At the rev-vdW-DF2 level, CoCuTe$_3$ (C2/m, monoclinic) shows an E$_f$ of 0.01 eV per atom.
According to PBE, GeY$_2$S$_4$ (I$\bar{4}$m2, tetragonal) has an E$_f$ of -1.48 eV per atom.
At the LDA level, tetragonal FeTe (P4/nmm) shows an E$_f$ of 0.03 eV per atom.
According to LDA, Na$_2$TaAsO$_6$ (R$\bar{3}$, rhombohedral) (remark: doubtful: it includes the strain energy of another functional's geometry) has an E$_f$ of -2.41 eV per atom.
At the PBEsol level, RbAgCuBr4 (P4/nmm) shows an E$_f$ of -0.71 eV per atom.
According to PET-MAD-S 1.6 (machine-learned potential), In$_2$B$_4$N$_5$As (Cm, monoclinic) (remark: doubtful: it includes the strain energy of another functional's geometry) has an E$_f$ of -0.51 eV per atom.
According to SevenNet-0 (machine-learned potential), HfTiN$_2$ (P$\bar{3}$m1, trigonal) has an E$_f$ of -1.71 eV per atom.
At the PBE level, MnRuSn$_4$ (I422, tetragonal) shows an E$_f$ of -0.08 eV per atom.